DFT results

When γ-TiAl (P4/mmm) (+2% uniaxial strain along [110], other dimensions held) is calculated with DFT (PBEsol), the bulk resistivity at room temperature is 20.7 micro-ohm cm. Experiment gives unstrained TiAl (phase not stated) a resistivity of 48.5 μΩ cm (fused sample).